SiTe2O8 (P-1), (001) surface
functional: r2SCAN
E_surf: 1.50 J/m^2

strontium cadmium silicide (Sr4CdSi7) (No. 5)
functional: r2SCAN
mass per unit volume: 3.88 g/cc
energy relative to competing phases: 30 meV atom⁻¹
atomisation energy per atom: 3.81 eV per atom
N(E_F): 0.29 per eV per atom